DFT results

4H-SiC, interstitial silver atom, total magnetization (μB): 0 for q = +1, 1 for q = 0; HISS (remark: one charge is never the lowest (negative U); this method missed its lab check); transition level ε(+/0) measured from the VBM 2.83 eV; transition level ε(+/0) measured down from the CBM 0.85 eV
monoclinic HfO₂ in P2₁/c, No. 14, lanthanum incorporated on the hafnium sublattice, lowest-energy configuration for each charge state; DD-r²SCAN (remark: not checked against measurements); transition level ε(0/-) measured from the VBM 1.20 eV; linear pressure coefficient of ε(0/-1) − E_VBM 8 meV/GPa; pressure coefficient of the (0/-1) transition level relative to the conduction band, as depth below the CBM 0 meV/GPa
tungstenite (WS₂) in P6₃/mmc, No. 194, beryllium incorporated on the tungsten sublattice; HSE06 hybrid DFT (remark: a lower state may be missing); transition level ε(0/-) measured from the VBM 0.34 eV; transition level ε(0/-) measured down from the CBM 1.25 eV; transition level ε(-/2-) measured from the VBM 1.03 eV; transition level ε(-/2-) measured down from the CBM 0.56 eV
alpha-Al₂O₃ in R-3c, No. 167, cadmium incorporated on the aluminum sublattice, lowest-energy configuration for each charge state; HSEsol (remark: not checked against measurements); transition level ε(+/0) measured from the VBM 0.97 eV; linear pressure coefficient of ε(+1/0) − E_VBM 3 meV/GPa; pressure coefficient of the (+1/0) transition level relative to the conduction band, as depth below the CBM 47 meV/GPa
bromine adatom on a free-standing trigonal-prismatic (2H) WSe₂ monolayer; rev-vdW-DF2 (remark: such values missed their lab check); transition level ε(+/0) measured from the VBM -0.38 eV; transition level ε(+/0) measured down from the CBM 1.98 eV; (+1/0) charge transition level relative to the vacuum level -5.70 eV; transition level ε(0/-) measured from the VBM 0.59 eV; transition level ε(0/-) measured down from the CBM 1.01 eV; (0/-1) charge transition level relative to the vacuum level -4.72 eV
substitutional defect Si_Mo in an unsupported MoSi₂N₄ sheet one monolayer thick; dielectric-dependent range-separated hybrid r²SCAN (remark: such values missed their lab check); transition level ε(+/0) measured from the VBM 0.42 eV; transition level ε(+/0) measured down from the CBM 2.43 eV; (+1/0) charge transition level relative to the vacuum level -5.61 eV; transition level ε(0/-) measured from the VBM 1.32 eV; transition level ε(0/-) measured down from the CBM 1.53 eV; (0/-1) charge transition level relative to the vacuum level -4.70 eV
beta-Si₃N₄, interstitial hydrogen atom adjacent to carbon incorporated on the silicon sublattice, lowest-energy configuration for each charge state; HSE06 hybrid DFT (remark: not checked against measurements); transition level ε(-/3-) measured from the VBM 4.56 eV; linear pressure coefficient of ε(-1/-3) − E_VBM 26 meV/GPa; pressure coefficient of the (-1/-3) transition level relative to the conduction band, as depth below the CBM -12 meV/GPa
quartz (SiO₂) in P3₂21, No. 154, silicon self-interstitial, net spin moment: 0 μB for charge +4, 1 μB for charge +3, metastable defect configuration for charge +4; DD-r²SCAN (remark: one charge is never the lowest (negative U); an unsure charge correction); transition level ε(4+/3+) measured from the VBM 3.03 eV; transition level ε(4+/3+) measured down from the CBM 7.55 eV
β-Ga2O3 in C2/m, interstitial Co; r²SCAN with HSE06 band edges (remark: a lower state may be missing; less sure for a partly filled d or f shell; an unsure finite-size correction; the host's gap may be too narrow); transition level ε(3+/2+) measured from the VBM 1.39 eV; transition level ε(3+/2+) measured down from the CBM 2.80 eV
free-standing 2H-MoSe₂ monolayer with Se at the Mo site; HSE06 hybrid DFT (remark: such values missed their lab check); transition level ε(+/0) measured from the VBM 0.22 eV; transition level ε(+/0) measured down from the CBM 1.76 eV; (+1/0) charge transition level relative to the vacuum level -5.50 eV; transition level ε(0/-) measured from the VBM 1.23 eV; transition level ε(0/-) measured down from the CBM 0.75 eV; (0/-1) charge transition level relative to the vacuum level -4.50 eV
wurtzite GaN, vacancy on the gallium sublattice, lowest-energy configuration for each charge state; HSE06 hybrid DFT (remark: the spin is unsure; not checked against measurements); transition level ε(0/-) measured from the VBM 1.46 eV; linear pressure coefficient of ε(0/-1) − E_VBM 2 meV/GPa; pressure coefficient of the (0/-1) transition level relative to the conduction band, as depth below the CBM 36 meV/GPa
interstitial O in amorphous InGaZnO4, at a site where it rests at charge 0 as a peroxide ion, with O bonded to Ga at 1.94 Å, Ga at 2.32 Å, and O bonded to Ga at 1.89 Å, Zn at 2.27 Å, Zn at 2.36 Å; r2SCAN meta-GGA (remark: a learned potential made the glass; not checked against measurements, and a related check on crystals missed; one site in one model); transition level ε(0/2-) measured from the VBM 0.49 eV
c-BN, carbon incorporated on the nitrogen sublattice; HSE06 hybrid DFT (remark: the host's gap may be too narrow; not checked against measurements); transition level ε(0/-) measured from the VBM 1.06 eV; transition level ε(0/-) measured down from the CBM 4.73 eV
diamond cubic Si in Fd-3m, No. 227, interstitial nickel atom adjacent to boron at a substitutional site, lowest-energy configuration for each charge state; HSEsol; transition level ε(0/-) measured from the VBM 0.41 eV; linear pressure coefficient of ε(0/-1) − E_VBM -15 meV/GPa; pressure coefficient of the (0/-1) transition level relative to the conduction band, as depth below the CBM -2 meV/GPa
t-ZrO₂, interstitial silicon atom; r²SCAN with HSE06 band edges (remark: a lower state may be missing; the guest may have taken a host atom's site; an unsure finite-size correction; the host's gap may be too narrow); transition level ε(4+/0) measured from the VBM 4.65 eV; transition level ε(4+/0) measured down from the CBM 1.06 eV
HfZrO₄ in Pc, No. 7, oxygen self-interstitial adjacent to an interstitial hydrogen atom, ordered phase of the alloy, minimum-energy defect configuration at each q; r2SCAN meta-GGA (remark: not checked against measurements); transition level ε(-/3-) measured from the VBM 3.37 eV; linear pressure coefficient of ε(-1/-3) − E_VBM 5 meV/GPa; pressure coefficient of the (-1/-3) transition level relative to the conduction band, as depth below the CBM 8 meV/GPa